First-principles data

compound	system	theory	remark	reaction energy at infinite separation of the adsorbed species [eV]
dissociation of adsorbed HCOOH into adsorbed HCOO and H on CH₂CHCH₂-precovered Rh(211) (2.8 CH₂CHCH₂ per nm²)	surface cell area 1.07 nm²	r²SCAN+rVV10//rev-vdW-DF2	not checked against measurements; the slab's lower magnetic state isn't used	-0.96